Computed values

Q: What does DFT (PBE) give for AlBN2 (P3m1)?
A: The average volume per atom is 8.4 Å³ per atom.

Q: What does MEAM (force field) give for Co3Cu2 (P3m1) (+2% biaxial strain in the (0001) plane)?
A: The average volume per atom is 11.7 Å³ per atom.

Q: What does PET-OMat-S (machine-learned potential) give for LaCeBr6 (P-6) (+1% uniaxial strain along [11-20])?
A: The average volume per atom is 32.2 Å³ per atom.

Task: estimate the SevenNet-l3i5 (machine-learned potential) result for LaMnRuSi2 (I-4m2).
Answer: average volume per atom 17.6 Å³ per atom

Q: What does r2SCAN meta-GGA give for MgGeTi2O6 (R3)?
A: The average volume per atom is 11.0 Å³ per atom.

Task: estimate the r2SCAN meta-GGA result for LaRu2As2 (I4/mmm).
Answer: average volume per atom 19.1 Å³ per atom

Task: estimate the SevenNet-l3i5 (machine-learned potential) result for Mg2CdZnO4 (P4mm).
Answer: average volume per atom 11.1 Å³ per atom

Task: estimate the PBE+D3 result for K5NaSe3 (P-62m).
Answer: average volume per atom 35.8 Å³ per atom

Task: estimate the MACE-MPA-0 (machine-learned potential) result for AgCuGa2Se4 (I-4).
Answer: average volume per atom 24.2 Å³ per atom

Q: What does MACE-MPA-0 (machine-learned potential) give for RuCd2Al (Pm)?
A: The average volume per atom is 19.9 Å³ per atom.

Q: What does DFT (PBEsol) give for Hf3WO8 (Pmmm)?
A: The average volume per atom is 10.4 Å³ per atom.

Task: estimate the MACE-MPA-0+D3(BJ) (machine-learned potential) result for Rb3TaNb2O9 (Cm).
Answer: average volume per atom 13.8 Å³ per atom